LAK on r2SCAN geometries run on La-doped ZnO (P63mc, 6.25% of Zn sites substituted, 2.6×10²¹ cm⁻³), without spin-orbit coupling, periodic arrangement of neutral dopant atoms, undoped bulk r2SCAN cell dimensions (remark: not checked against measurements) finished: shift on doping of the lowest level into which the valence band edge splits = -0.577 eV, spectral weight of the lowest level into which the valence band edge splits = 9 %, shift on doping of the second-lowest level into which the valence band edge splits = 0.046 eV, spectral weight of the second-lowest level into which the valence band edge splits = 73 %